According to r2SCAN+rVV10, CO adsorbate on a fluorinated m-ZrO2(-111) slab, 18.0 F atoms/nm² (molecular adsorbate, areal density 0.75 nm⁻²) (remark: the surface is metastable, as it has a lower form) has a d_min(C_ads-Zr_surf) of 2.70 Å and a largest Δr(C–O) upon adsorption of -0.006 Å.